Calculated properties

r2SCAN meta-GGA gives FePd<sub>2</sub>Te<sub>2</sub> in P2<sub>1</sub>/m a largest atomic magnetic moment of 3.06 μB, a spontaneous magnetization of 0.35 T, a Fermi-level spin polarization magnitude of 0.00 % and a lowest energy among non-FM spin configurations, referenced to FM of 8 meV per magnetic atom.